crystal	method	remark	defect formation energy in the neutral charge state, Mo-rich limit, hcp Mg reference [eV]	defect formation energy in the neutral charge state, S-rich limit, hcp Mg reference [eV]
Mg on S's site in free-standing monolayer 2H-MoS2	rev-vdW-DF2	a lower bound, as the guest's own compounds aren't counted; not checked against measurements	1.45	2.78